First-principles data

Ba2Nb5O9 in P4/mmm
functional: r²SCAN
density: 6.86 g/cm³
energy above competing phases: -11 meV/atom
cohesive energy: 6.68 eV/atom
states at Fermi level: 0.14 per eV per atom

K4ZrTe3Se in Pnma
functional: r²SCAN+rVV10
volume: 39.9 Å³/atom

K2Mo3S3 in P-6m2
functional: r²SCAN+rVV10
energy of formation: -0.86 eV/atom

Mg2SnO4 in Pbam, no. 55
functional: r²SCAN
hole mass in the heaviest direction: 3.977 mₑ
holes' distance to the next band at their edge: 0.28 eV

Ba3Co(CN)3 in P63/m, temperature: 300
functional: Boltzmann equation in PET-OMat, on a structure that the potential relaxed and DFT didn't
share of the lattice thermal conductivity that is tunnelling between modes at 300 K by the Boltzmann equation in a learned potential: 6 %
share of the heat-carrying phonons' scattering that is by four-phonon collisions at 300 K by the Boltzmann equation in a learned potential: 14 %
free path beyond which half of the heat is carried at 300 K by the Boltzmann equation in a learned potential: 40.9 nm

CaY2Te2Br4 in C2/m, no. 12
functional: r²SCAN+rVV10
energy of formation: -2.00 eV/atom

RaGe2Br6 in P4/mmm, no. 123
functional: PET-MAD, harmonic (on a structure that the potential relaxed and DFT didn't)
lowest optical phonon at Γ (negative if imaginary) by a learned potential: -43 cm⁻¹
highest phonon at Γ without the LO shift by a learned potential: 173 cm⁻¹
lowest phonon among the waves that double the cell (negative if imaginary) by a learned potential: -61 cm⁻¹
most imaginary phonon (negative, or 0 if there is none) by a learned potential: -61 cm⁻¹
top of the phonon spectrum by a learned potential: 208 cm⁻¹

K2PoF6 in P-31m, no. 162
functional: harmonic phonons in HSE06 (as a correction to r²SCAN's)
lowest optical phonon at Γ (negative if imaginary) by HSE06: 29 cm⁻¹
highest phonon at Γ without the LO shift by HSE06: 519 cm⁻¹
lowest phonon among the waves that double the cell (negative if imaginary) by HSE06: 29 cm⁻¹
most imaginary phonon (negative, or 0 if there is none) by HSE06: 0 cm⁻¹
top of the phonon spectrum by HSE06: 521 cm⁻¹
mean phonon frequency by HSE06: 186 cm⁻¹

HoCuPF in P4/nmm, no. 129
functional: r²SCAN
volume: 14.3 Å³/atom

KNaRh2O4 in P2/m, no. 10
functional: r²SCAN
density: 5.83 g/cm³
energy above competing phases: 33 meV/atom
cohesive energy: 4.30 eV/atom

BeCrO4 in P3121, no. 152, temperature: 300
functional: r²SCAN
lattice thermal conductivity in its best direction at 300 K by the Boltzmann equation in r2SCAN: 2.88 W/(m K)
mean lattice thermal conductivity with one isotope of each element at 300 K by the Boltzmann equation in r2SCAN: 2.22 W/(m K)
share of the heat-carrying phonons' scattering that is by four-phonon collisions at 300 K by the Boltzmann equation in r2SCAN: 38 %
free path beyond which half of the heat is carried at 300 K by the Boltzmann equation in r2SCAN: 3.2 nm

Y2ZrO5 in P21/c, no. 14
functional: r²SCAN, of the electrons alone, at long wavelengths
refractive index: 2.052
birefringence: 0.085